crystal & space group & case & method & remark & result \\
\hline
amorphous multicomponent oxide with In, Ga and Zn cations in a mole ratio of 1:3:6 & - & O atom (bonded to 1 Ga and 3 Zn; 3.20 Å from the defect) at an O vacancy (charge +2; the missing O was bonded to 1 Ga and 3 Zn; nearest metals Zn at 2.3 Å, Zn at 2.5 Å, Zn at 2.6 Å, Ga at 2.8 Å and Zn at 3.2 Å) & LAK on r2SCAN geometries & such values missed their lab check; a learned potential made the glass; includes a lasting rearrangement of the glass & quadrupole coupling C_Q of ¹⁷O -1.85 MHz \\
the gas-phase dissociation WCl5(SH) → WCl5 + SH & - & - & CCSD(T)//ωB97X-D3(BJ) & not checked against measurements; some of this molecule's thresholds have a large triples correction & bond dissociation energy at 0 K 1.42 eV \\
wurtzite AlN & P63mc & O on N's site next to O on N's site, charge -1, spin 1/2, about C1 symmetry, nucleus: Al with 4 N at 1.87 to 1.90 Å, 3.2 Å from the atom with the most spin & HSE & this charge is never the stable one & quadrupole coupling eQVzz/h of ²⁷Al 2.17 MHz; field-gradient asymmetry η 0.87; net spin on the atom (in its Voronoi cell) 0.009 electrons; net s spin on the atom (in its PAW sphere) 0.003 electrons; net p spin on the atom (in its PAW sphere) 0.003 electrons; net d spin on the atom (in its PAW sphere) 0.001 electrons \\
zinc-blende gallium(III) phosphide & F$\bar{4}$3m, no. 216 & substitutional Ta impurity at the Ga site (TaGa), minimum-energy configuration at every charge state & r²SCAN & the spin is unsure; not checked against measurements & relaxation volume (charge -1, Fermi level at the valence band top) 5.7 Å³; relaxation volume (charge -1, Fermi level at the conduction band bottom) 8.7 Å³; slope of the formation energy with tensile biaxial strain in the (001) plane (charge -1, Fermi level at the valence band top, minimum over orientations) -53 meV/%; slope of the formation energy with tensile biaxial strain in the (001) plane (charge -1, Fermi level at the valence band top, maximum over orientations) -1 meV/%; slope of the formation energy with tensile strain under uniaxial stress along [110] (charge -1, Fermi level at the valence band top, minimum over orientations) -26 meV/%; slope of the formation energy with tensile strain under uniaxial stress along [110] (charge -1, Fermi level at the valence band top, maximum over orientations) -1 meV/% \\
β-trisilicon tetranitride & P6$_3$/m, no. 176 & substitutional Bi impurity at the Si site (BiSi), q = -1, off-site relaxation to a geometry resembling Bi_i + neighboring vacancy & HSE & its small supercell probably lowers the symmetry & on-site force constant of Bi (softest direction) 15.8 eV/Å²; on-site force constant of Bi (intermediate direction) 16.7 eV/Å²; on-site force constant of Bi (stiffest direction) 30.7 eV/Å² \\
ZrB$_2$ (zirconium boride) & P6/mmm, no. 191 & AlB$_2$-type, uniaxial tension along [2$\bar{1}$$\bar{1}$0], other stress components relaxed & r²SCAN & - & strain energy (at 1% tensile strain) 1.7 meV/atom; strain energy (at 2.5% tensile strain) 10.3 meV/atom; strain energy (at 5% tensile strain) 39.1 meV/atom; strain energy (at 7.5% tensile strain) 83.6 meV/atom; strain energy (at 10% tensile strain) 140.9 meV/atom \\
AlH(CH$_3$)$_2$(a) → AlH(CH$_3$)(a) + CH$_3$(a) on Al-terminated Al$_3$Ta(110) with 3.6 adsorbed N(CH$_3$)$_2$ per nm² & - & slab area 1.4 × 10⁻¹⁴ cm² per cell & r2SCAN+rVV10//rev-vdW-DF2 & the same calculation in rev-vdW-DF2 missed its lab check on clean surfaces' barriers; the layer rearranges into a higher form than its reference, and a lower one may exist; only an estimate, as no saddle converged & activation barrier from the adsorbed reactant 0.25 eV; energy of the transition state less that on the clean surface, both relative to the gas 0.32 eV \\
amorphous multicomponent oxide with In, Ga and Zn cations in a mole ratio of 2:1:3 & - & O atom (bonded to 1 In and 3 Zn; to 2 In and 2 Zn without the defect; 2.82 Å from the defect) at interstitial H (charge -1; as a hydroxyl; nearest metals Zn at 2.5 Å, Zn at 2.6 Å, In at 2.8 Å, Ga at 3.0 Å and In at 3.2 Å) & HSE06 on r2SCAN geometries & such values missed their lab check; a learned potential made the glass; it may ionize in a larger cell; metals trap two of the electrons, and in HSE06 such forms are almost never as stable as charge +1; includes a lasting rearrangement of the glass; the sign means little, as η is near 1 & quadrupole coupling C_Q of ¹⁷O -1.47 MHz \\
4H-SiC(11$\bar{2}$0) passivated with hydrogen except at the sites involved & - & reaction GeH4(g) → GeH3* + H* (dissociative adsorption; GeH3 goes to the C atom and H to the Si atom) at two bonded surface atoms (bare Si and bare C), simulation box cross-sectional area: 1.07 nm2 & RPBE//r2SCAN+rVV10 & not checked against measurements & adsorption energy before reaction (negative if bound) 0.13 eV; reaction energy (from the separated reactants to the product) -1.59 eV; reaction energy (from the separated reactants to the product, at the best site found) -2.26 eV \\
H interstitial in 1:1:1 (In:Sn:Zn) amorphous In-Sn-Zn oxide & - & independent structural model 4 with 150 atoms & HSE06 (relaxed in HSE06) & a learned potential made the glass; not checked against measurements; the RPA puts such levels lower in energy & transition level below conduction band (+1/-1, between each charge's most stable site, counting only the hydride at -1) -1.25 eV; transition level below conduction band (+1/-1, between each charge's most stable site) -0.76 eV \\
(111) face of bare gold & - & ordered monolayer of the carboxylic acid C3H6O2 (R-COOH → RCOO* + ½ H2, R = ethyl), coverage 4.58 molecules nm⁻², 1 per surface cell & BEEF-vdW on rev-vdW-DF2 geometries & this kind of calculation missed its lab check; such changes were mostly too negative; without the herringbone reconstruction & change in work function on coating -0.63 eV \\
gas-phase ion-pair formation e⁻ + W(CO)5(PMe3) → W(CO)4(PMe3)⁻ + CO⁺ + e⁻ & - & - & B2GP-PLYP-D3(BJ)//ωB97X-D3(BJ) & not checked against measurements & thermochemical threshold energy at 0 K 14.56 eV \\
rocksalt (RS) AlN supercell with substitutional doping of 2.08 Hf per 100 cations and 2.08 C per 100 anions & - & 0 GPa, Al$_{47}$HfCN$_{47}$ quasirandom supercell, single configuration & LDA & the same calculation in r2SCAN+rVV10 missed its lab check & energy relative to the wurtzite phase 196.6 meV per formula unit \\
α-cristobalite SiO$_2$(101) slab bearing 4.9 single silanols (≡Si-OH) per square nanometer of surface & - & band of the Si-O stretch of OH bonded to Si (mixed with the bend of OH bonded to Si; motion of the slab's own bonds; 5 modes per cell) at the reacting site after the step Hf-O-H* + AlMe3 → Hf-O-AlMe2* + CH4 (earlier: HfCl4 binds at O-H and loses Cl as HCl, then H2O replaces the grafted group's Cl with OH, releasing HCl (three times)), computational cell 1.6 nm² in area & rev-vdW-DF2 & not checked against measurements; the product may have lower forms & infrared intensity (per cell, field normal to the surface) 170 km/mol \\
hexagonal germanium oxide & - & Cu hopping between interstitial positions, path: the lowest for long-range travel along one line, charge +2 & r²SCAN & not checked against measurements & migration barrier 0.19 eV \\
the reaction MoBr4* → MoBr3* + Br* on Mo(110) precovered with 14.3 Zn per nm² & - & 1.12 nm² cell & optB88-vdW//rev-vdW-DF2 & the same calculation in rev-vdW-DF2 missed its lab check on clean surfaces' barriers; the clean surface's value is doubtful & energy of the transition state less that on the clean surface, both relative to the gas 4.24 eV \\
the reaction HCOOH* → CHOH* + O* on Ir(111) precovered with 1.9 hfac per nm² & - & 1.61 nm² cell, hfac: hexafluoroacetylacetonate & harmonic transition-state theory on optB88-vdW//rev-vdW-DF2 & the same calculation in rev-vdW-DF2 missed its lab check on clean surfaces' barriers; any barrier to entering the layer is left out & log10 of the reaction probability per collision from the gas (300 °C, if the layer doesn't block it) -6.5 \\
polar o-Hf$_{0.75}$Zr$_{0.25}$O$_2$ with 6.25% of the cations replaced by Ti & - & stress-free boundary conditions, one quasirandom Hf$_{23}$Zr$_7$Ti$_2$O$_{64}$ simulation cell, whole-cell polarization switching that swaps polar and spacer layers & r²SCAN & not checked against measurements; another path to the same state is lower & switching barrier 44.8 meV per formula unit \\
Ge dangling bond (backed by two Si and one Ge) with added NH2 near the interface of SiO2 on relaxed Si0.5Ge0.5(001) & - & d$_{int}$ = 0.9 Å (in Si$_{0.5}$Ge$_{0.5}$, from interface #1) & HSE & one site in one model; the passivant also bonds to other atoms; its rebonding leaves an atom further out short of a bond & net spin moment (charge state +2) 0.00 μB \\
SiH$_3$CH$_3$(a) → SiH$_2$CH$_3$(a) + H(a) on Si-terminated NbSi$_2$(10$\bar{1}$2) predosed to a coverage of 5.2 I atoms/nm² & - & slab area 1.53 × 10⁻¹⁴ cm² per cell & harmonic transition-state theory on r2SCAN+rVV10//rev-vdW-DF2 & the same calculation in rev-vdW-DF2 missed its lab check on clean surfaces' barriers; the layer rearranges into a higher form than its reference, and a lower one may exist; the surface itself rearranges & log10 of the backward rate constant in s⁻¹ (300 °C, per site at unit coverages) 8.8 \\
bixbyite indium sesquioxide & - & substitutional Se impurity at the O site (SeO), N↑ − N↓ equivalent to 0 μB at q = +4 and 1 μB at q = +3 & HISS & it has rearranged away from the named sites; one charge is never the lowest (negative U); from an extrapolated curve; such values missed their lab check & relaxation energy (charge +3, from the geometry of charge +4) 1.97 eV; Huang Rhys factor (charge +3, from the geometry of charge +4) 83 \\
amorphous multicomponent oxide with In, Ga and Zn cations in a mole ratio of 4:1:1 & - & O atom (bonded to 4 In; 3.30 Å from the defect) at interstitial H (charge -1; as a hydroxyl; nearest metals Ga at 2.4 Å, In at 2.7 Å, In at 2.7 Å, In at 2.9 Å and In at 3.1 Å) & r²SCAN & not checked against measurements; a learned potential made the glass; metals trap two of the electrons, and in HSE06 such forms are almost never as stable as charge +1; includes a lasting rearrangement of the glass; without the cell's charged background, about 0.2 eV higher per unit of positive charge; with the core hole its sign may differ & initial-state O 1s binding-energy shift (relative to its element's mean in the defect-free film) 0.18 eV; initial-state O 1s binding-energy shift (relative to the same atom without the defect) -0.28 eV \\
amorphous ternary oxide containing indium and zinc in a mole ratio of 5 to 1 & - & In atom (bonded to 5 O and 1 H; to 5 O without the defect; 1.83 Å from the defect) at interstitial H (charge -1; as H on metal; nearest metals In at 1.7 Å, In at 1.8 Å, In at 2.7 Å, Zn at 3.4 Å and Zn at 3.6 Å) & r²SCAN & not checked against measurements; a learned potential made the glass; usually not the lowest form at this charge; without the cell's charged background, about 0.2 eV higher per unit of positive charge; with the core hole its sign may differ & initial-state In 1s binding-energy shift (relative to its element's mean in the defect-free film) -0.31 eV; initial-state In 1s binding-energy shift (relative to the same atom without the defect) -0.25 eV \\
the gas-phase abstraction Cu(acac)2 + O → Cu(CH3C(O)CHC(CH2)O)(acac) + OH & - & acac: acetylacetonate & ωB97M-V//ωB97X-D3(BJ) & this method missed its lab check on transition metals' reaction enthalpies & reaction enthalpy at 298 K -33.8 kJ/mol; Gibbs energy of reaction at 100 °C and 1 bar -44.7 kJ/mol; Gibbs energy of reaction at 200 °C and 1 bar -48.1 kJ/mol; Gibbs energy of reaction at 300 °C and 1 bar -51.6 kJ/mol; Gibbs energy of reaction at 400 °C and 1 bar -55.2 kJ/mol \\